We ran DFT (r2SCAN) on interstitial H in MgO (net spin 0 μB at charge +1 and 1 μB at charge 0) (remark: one charge is never the lowest (negative U); one vibration describes it poorly; such values missed their lab check) and found that its Huang–Rhys factor for lattice relaxation after the charge-state change 0 → +1, evaluated in charge state +1 is 20, its ħΩ (charge +1, +1/0 configuration coordinate) is 205 meV, its ħΩ (charge 0, +1/0 configuration coordinate) is 66 meV and its PL band width W(0 K) for hole capture by the 0 state is 0.62 eV.

We ran rev-vdW-DF2 on Mo(CH$_{2}$CHCHCH$_{2}$)$_{3}$ adsorbed on Mo(110) with an H precoverage of 11.4 nm⁻² (1.75 nm² cell) (remark: this method missed its lab check on clean surfaces) and found that its adsorption energy ΔE$_{ads}$ (exothermic negative) is -3.19 eV.

When Re migration by the vacancy mechanism in IrAl in Pm-3m (on Ir's site, paired with a vacancy of Ir) is calculated with optB86b-vdW on r2SCAN geometries (remark: not checked against measurements; may not be converged with the cell's size), the solute–vacancy binding enthalpy at 0 K (positive when the pair is bound) is -0.17 eV.

When the reaction (O)2Zr(C5H5)(NMe2)* + H2O → (O)2Zr(C5H5)(OH)* + HNMe2 (co-reactant's ligand exchange; following O-H* + ZrCp(NMe2)3 → O-Zr(C5H5)(NMe2)2* + HNMe2 and then O-H* + O-Zr(C5H5)(NMe2)2* → (O)2Zr(C5H5)(NMe2)* + HNMe2; the grafted Zr is bonded to two O of the surface) on OH-covered a-SiO$_{2}$ with 4.1 OH sites per nm² (1.45 nm² cell) is calculated with r2SCAN+rVV10 (remark: this method missed its lab check on barriers; a higher saddle may lie on the way; one patch of a glass that a learned potential made; the reference surface relaxed to a lower form), the energy barrier relative to the adsorbed reactants is 0.57 eV, the E(TS) − E(separated reactants) is -0.12 eV, the activation barrier for the reverse reaction, starting from the adsorbed products is 0.94 eV and the overall ΔE‡ including the desorption step (greatest rise from any state to any that follows it) is 0.74 eV.

When Mo at the symmetric (11$\bar{2}$1)[1$\bar{1}$00] tilt GB in Ru (hcp) (1.19 solute atoms per nm²) is calculated with DFT (r2SCAN) (remark: this method missed its lab check), the strongest-binding-site segregation energy, relative to the most stable site in bulk Ru (negative if bound) is -0.19 eV.

When the reaction O-La(iPrCp)2* + H2O → O-La(iPrCp)(OH)* + iPrCpH (co-reactant's ligand exchange; following O-H* + La(iPrCp)3 → O-La(iPrCp)2* + iPrCpH; the grafted La is bonded to one O and two OH of the surface) on hydroxylated h-La$_{2}$O$_{3}$(0001) with 10.0 OH/nm² (1.20 nm² cell) is calculated with HSE06-D3(BJ)//r2SCAN+rVV10 (remark: not checked against measurements), the energy of adsorption before reaction, with negative values for bound states is -0.70 eV, the energy of reaction between isolated reactants and isolated products is 1.23 eV, the E(separated products, best site found) − E(separated reactants) is 0.61 eV, the energy of the adsorbed products relative to the separated reactants, before desorption is 0.02 eV and the desorption energy of the volatile product is 1.20 eV.

We ran DFT (r2SCAN) on an O atom (bonded to 2 Ga and 2 Zn; 2.56 Å from the defect) at interstitial H (charge -1; as a hydroxyl; nearest metals Ga at 2.2 Å, Zn at 2.4 Å, Zn at 2.5 Å, Ga at 2.5 Å and Zn at 2.6 Å) in amorphous multicomponent oxide with In, Ga and Zn cations in a mole ratio of 1:2:1 (remark: not checked against measurements; a learned potential made the glass; metals trap two of the electrons, and in HSE06 such forms are almost never as stable as charge +1; includes a lasting rearrangement of the glass; without the cell's charged background, about 0.2 eV higher per unit of positive charge; with the core hole its sign may differ) and found that its initial-state contribution to the O 1s binding energy shift from the average over O atoms in the defect-free film is -0.26 eV and its initial-state contribution to the O 1s binding energy shift, referenced to the same atom with no defect present is -0.59 eV.

We ran transition-state theory on rev-vdW-DF2//r2SCAN+rVV10 on the reaction N-Ti(NEtMe)3* + NH3 → N-Ti(NH2)(NEtMe)2* + HNEtMe (co-reactant's ligand exchange; following N-H* + Ti(NEtMe)4 → N-Ti(NEtMe)3* + HNEtMe; the grafted Ti is bonded to one N of the surface) on TiN(111), with a full layer of NH in the places of the next N (0.93 nm² cell) (remark: r2SCAN+rVV10 missed its lab check on barriers; a lower path may exist) and found that its log10 of the reaction rate per free site in s⁻¹ from the gas at 1 Torr and 100 °C is -18.1, its log10 of the reaction rate per free site in s⁻¹ from the gas at 1 Torr and 200 °C is -13.8, its log10 of the reaction rate per free site in s⁻¹ from the gas at 1 Torr and 300 °C is -11.1, its log10 of the reaction rate per free site in s⁻¹ from the gas at 1 Torr and 400 °C is -9.1, its log₁₀ of the first-order rate constant for reaction from the adsorbed state, in s⁻¹, at 100 °C is -12.5 and its log₁₀ of the first-order rate constant for reaction from the adsorbed state, in s⁻¹, at 200 °C is -7.5.

When the reaction [V(H$_{2}$O)$_{6}$]³⁺ + C$_{2}$H$_{4}$O$_{7}$P$_{2}$⁴⁻ = [V(C$_{2}$H$_{5}$O$_{7}$P$_{2}$)(OH)(H$_{2}$O)$_{3}$]⁻ + 2 H$_{2}$O in water (ligand, in any protonation state: 1-hydroxyethane-1,1-diphosphonate) is calculated with r2SCAN-D4/SMD//B3LYP-D4 with 12 explicit outer waters (remark: the same calculation in ωB97M-V/SMD missed its lab check; the method's mean absolute error on like measurements is 2.9 log units), the log10 of the complex formation constant at 25 °C is 20.1.

When the TiN/o-Hf$_{0.5}$Zr$_{0.5}$O$_{2}$/TiN stack in short circuit ((001)-oriented Pca2_1 film, Ti-terminated (111) electrodes) (8 cation planes thick, ordered alloy, rock-salt TiN strained to fit the film, abrupt single-domain model, polarization counted from cubic fluorite, with Hf in place of all the outermost cations at its top interface, polarized toward the top interface) is calculated with HSE06 band edges on the r2SCAN+rVV10 line-up (remark: this method missed its lab check), the electron barrier Φ$_{e}$ at the interface with negative bound polarization charge is 1.33 eV, the electron barrier Φ$_{e}$ at the interface with positive bound polarization charge is 1.41 eV, the E$_{F}$ − E$_{V}$ at the interface that the polarisation points away from is 4.46 eV and the hole injection barrier at the electrode to which the polarization points is 4.38 eV.

When a Zn atom (bonded to 4 O; 3.87 Å from the defect) at an O vacancy (charge +2; the missing O was bonded to 1 Ga and 3 Zn; nearest metals Ga at 2.0 Å, Zn at 2.1 Å, Zn at 2.6 Å, Zn at 2.7 Å and Ga at 3.2 Å) in amorphous Ga-Zn oxide (Ga:Zn = 1:5) is calculated with DFT (r2SCAN) (remark: such values missed their lab check; a learned potential made the glass), the ⁶⁷Zn quadrupole coupling constant (C_Q) is 26.8 MHz and the asymmetry η$_{Q}$ of the quadrupole coupling tensor is 0.30.

We ran scalar-relativistic LDA on the Os–Tl pair (neutral atoms, isolated) (lowest electronic state found, relative to the separate atoms) (remark: not checked against measurements; lacks spin-orbit coupling, which matters here) and found that its E$_{int}$ at R = 2 Å is 1.115 eV, its E$_{int}$ at R = 2.2 Å is -1.836 eV and its E$_{int}$ at R = 2.4 Å is -2.918 eV.

When HfO$_{2}$ in the tetragonal P42/nmc phase with 6.25% calcium and 12.5% niobium substitution on the cation sublattice (stress-free, one quasi-random Hf26Nb4Ca2O64 cell) is calculated with hybrid DFT (HSE06) (remark: not checked against measurements; the tetragonal cell is distorted, and is tetragonal only on average; the cell is held, and may deform if free), the tr(ε$_{∞}$)/3 is 4.44.

We ran DFT (r2SCAN) on an O atom (bonded to 2 In and 1 Ga; 3.84 Å from the defect) at an O vacancy with one H 3.6 Å away (charge -1; as H on metal; the missing O was bonded to 2 In, 1 Ga and 1 Zn; the metals nearest to the vacant site are Zn at 1.8 Å, In at 1.8 Å, Zn at 2.5 Å, In at 2.7 Å and In at 3.5 Å) in amorphous multicomponent oxide with In, Ga and Zn cations in a mole ratio of 4:1:1 (remark: not checked against measurements; a learned potential made the glass; it may ionize in a larger cell; metals trap two of the electrons, and in HSE06 such forms are almost never as stable as charge +1; without the cell's charged background, about 0.2 eV higher per unit of positive charge; with the core hole its sign may differ) and found that its initial-state contribution to the O 1s binding energy shift from the average over O atoms in the defect-free film is 0.10 eV and its initial-state contribution to the O 1s binding energy shift, referenced to the same atom with no defect present is 0.14 eV.

When the removal of one surface atom as PCl3(g) on clean (110) surface of InP following HCl adsorption to a coverage of 8.2 molecules/nm² (1.47 nm² cell) is calculated with RPBE//r2SCAN+rVV10 (remark: not checked against measurements; a rebuilt layer, which a real surface needn't reach; an upper bound), the E$_{rem}$, lowest value among the sites found, any ligands sourced from the surface is 2.83 eV.

We ran HSE06-D3//r2SCAN+rVV10 on W(CO)$_{6}$/Si$_{0.5}$Ge$_{0.5}$(100)-p(2×2), bare surface, buckled dimers (coverage 0.82 per nm², intact) (remark: the same calculation in r2SCAN+rVV10 missed its lab check; one random arrangement of the alloy) and found that its adsorbate binding energy E$_{b}$ (more negative = stronger binding) is -0.71 eV.

We ran RPBE on r2SCAN geometries on Ga_W in a-W$_{4}$N (mean over sites) (remark: not checked against measurements; a learned potential made the glass) and found that its substitution energy with bulk Ga and bulk W as reference states is 0.16 eV.

We ran r2SCAN+rVV10 on the band of the Ge-H stretch of GeH bonded to three Ge (one mode per cell) beside the reacting site before the step PH3(g) → PH2* + H* (at two bonded surface atoms (bare Ge and bare Ge)) on Ge(110) surface with all other sites capped by H (1.4 nm² cell) and found that its harmonic frequency is 2020 cm-1, its band position with Morse anharmonic correction is 1939 cm-1 and its harmonic wavenumber ν̃ of the deuterated analogue (D instead of H) is 1438 cm-1.

When a Zn atom (bonded to 4 O; 3.56 Å from the defect) at an O vacancy holding two H (charge +2; as one H on metal and a hydroxyl; the missing O was bonded to 1 In, 1 Ga and 2 Zn; nearest metals Zn at 2.0 Å, Zn at 2.0 Å, In at 2.2 Å, Ga at 2.4 Å and Zn at 3.4 Å) in amorphous multicomponent oxide with In, Ga and Zn cations in a mole ratio of 1:1:2 is calculated with LAK on r2SCAN geometries (remark: such values missed their lab check; a learned potential made the glass), the ⁶⁷Zn quadrupole coupling constant (C_Q) is 14.7 MHz.

When N on O's site next to a vacancy of O in alpha-Al2O3 in R-3c (net spin 0 μB at charge +3 and 1 μB at charge +2, in a metastable form at charge +3) is calculated with DD-r2SCAN, the configuration coordinate displacement ΔQ for the +3/+2 transition is 4.03 amu^½ Å and the ΔR$_{max}$ between charge states +3 and +2 is 0.65 Å.

We ran HISS on substitutional Fe on the Ga site next to a vacant N site in GaN (net spin 4 μB at charge 0 and 3 μB at charge -1) (remark: such barriers missed their lab check, and real ones can be far lower) and found that its E$_{b}$,n (classical, CC diagram, q = 0 before capture) is 0.02 eV, its electron capture barrier from Marcus theory (initial charge state 0) is 0.02 eV, its classical barrier to hole trapping by the defect in charge state -1, from configuration-coordinate curves is 1.66 eV and its ΔE$_{b}$ for h⁺ capture (Marcus), initial charge state -1 is 1.27 eV.

When the reactant complex of the gas-phase protolysis Cu(dmap)2 + N2H4 → Cu(NH2NH)(dmap) + Hdmap (doublet; Hdmap: 1-dimethylamino-2-propanol, dmap: 1-dimethylamino-2-propoxide) is calculated with ωB97X-D3(BJ), the hydrogen–oxygen distance for the bond that the reaction forms is 2.02 Å and the MBO of the H–O bond that forms in the reaction is 0.08.

We ran rev-vdW-DF2 on the formation of Ta(CH$_{3}$)(NH)Cl$_{2}$* and CH$_{4}$* from Ta(CH$_{3}$)$_{2}$(NH)Cl$_{2}$* and H* on the nitrogen-terminated (10$\bar{1}$1) facet of ε-TaN (remark: a lower path, on which other bonds change too, may exist; the barrier may be far too high, as the path may not begin at the reactant's lowest pose) and found that its ZPVE correction to the forward barrier height is -0.03 eV.

When an O atom (bonded to 2 In and 1 Ga; 3.02 Å from the defect) at an O vacancy (charge +2; the missing O was bonded to 1 In and 2 Ga; nearest metals In at 2.2 Å, Ga at 2.4 Å, Ga at 2.8 Å, Ga at 2.9 Å and Zn at 3.0 Å) in amorphous In-Ga-Zn oxide (In:Ga:Zn = 1:3:2) is calculated with DFT (r2SCAN) (remark: such values missed their lab check; a learned potential made the glass), the NQCC C_Q for ¹⁷O is 4.57 MHz and the asymmetry η$_{Q}$ of the quadrupole coupling tensor is 0.69.